Task: estimate the PBEsol (partly with r2SCAN force constants) + T-matrix and Boltzmann transport result for zinc in an interstitial position in wurtzite GaN in P6$_3$mc, No. 186 (neutral charge state, defect density 1×10²⁰ cm⁻³) (remark: the same calculation in r2SCAN missed its lab check).
Answer: phonon thermal conductivity normal to the c-axis at 300 K 98.8 W m⁻¹ K⁻¹ and lattice thermal conductivity along the c axis at 300 K 87.8 W m⁻¹ K⁻¹